## trigonal TiMoAl (P3m1, #156)
revTPSS results
D(E) averaged from about 0.2 eV below to about 0.2 eV above EF: 0.747 states/eV per atom
average Fermi velocity: 3.152 10⁵ m/s

## orthorhombic SrPtIn2 (Cmcm, #63), +4.5% shear deformation between [001] and [100]
LDA (VWN) results
D(E) averaged from about 0.2 eV below to about 0.2 eV above EF: 0.447 states/eV per atom

## rhombohedral antimony, -1.5% biaxial strain parallel to (0001)
SCAN results
remark: doubtful
D(E) averaged from about 0.2 eV below to about 0.2 eV above EF: 0.107 states/eV per atom

## monoclinic HfTiCo3GeSi3 (Pm, #6), +4.5% shear deformation between [010] and [001]
PBE results
D(E) averaged from about 0.2 eV below to about 0.2 eV above EF: 0.685 states/eV per atom
energy relative to the unstrained structure: 5.651 meV per atom
shear stress σs: 2.976 GPa

## tetragonal Pd2B (I4/mcm, #140)
r2SCAN results
D(E) averaged from about 0.2 eV below to about 0.2 eV above EF: 0.369 states/eV per atom

## hexagonal Y3TiO6 (P-62m, #189)
r2SCAN results
D(E) averaged from about 0.2 eV below to about 0.2 eV above EF: 0.401 states/eV per atom
spin polarization around the Fermi energy: 82.05 %
largest atomic spin magnetic moment: 0.665 μB

## TaW4CN4 (P-6m2)
PBE results
remark: doubtful: the k-mesh, or the interpolation on it, may be too coarse
D(E) averaged from about 0.2 eV below to about 0.2 eV above EF: 0.382 states/eV per atom

## cubic cuprous telluride (Cu2Te) (Fm-3m, #225), at a pressure of 3 GPa
PW91+SOC results
remark: doubtful
D(E) averaged from about 0.2 eV below to about 0.2 eV above EF: 0.047 states/eV per atom

## monoclinic AuGaSSe (Cm, #8)
r2SCAN+D3(BJ) results
remark: doubtful
D(E) averaged from about 0.2 eV below to about 0.2 eV above EF: 0.162 states/eV per atom

## TiNbCSi (R3m), on the lattice of HfNbCSi
r2SCAN results
D(E) averaged from about 0.2 eV below to about 0.2 eV above EF: 0.761 states/eV per atom
average Fermi velocity: 3.306 10⁵ m/s

## NbMoS4, nanosheet, +2% equibiaxial in-plane strain
MS2 results
D(E) averaged from about 0.2 eV below to about 0.2 eV above EF: 0.401 states/eV per atom

## tetragonal La2TiFeO6 (P4/mmm, #123)
PBE results
D(E) averaged from about 0.2 eV below to about 0.2 eV above EF: 0.306 states/eV per atom
spin polarization around the Fermi energy: -41.55 %
largest atomic spin magnetic moment: 2.817 μB

## cubic ZrCo2 (Fd-3m, #227), +1% biaxial strain parallel to (001)
PBEsol results
D(E) averaged from about 0.2 eV below to about 0.2 eV above EF: 1.265 states/eV per atom
energy relative to the unstrained structure: 2.466 meV per atom
mean biaxial stress (tension positive): 3.082 GPa

## tetragonal calcium copper oxychloride (Ca2CuO2Cl2) (I4/mmm, #139), +2% biaxial strain in (001), no Poisson relaxation
PBEsol+D3 results
D(E) averaged from about 0.2 eV below to about 0.2 eV above EF: 0.134 states/eV per atom

## Se (Pbam)
WC results
D(E) averaged from about 0.2 eV below to about 0.2 eV above EF: 0.472 states/eV per atom

## trigonal WTi3N4 (P-3m1, #164)
r2SCAN results
D(E) averaged from about 0.2 eV below to about 0.2 eV above EF: 0.362 states/eV per atom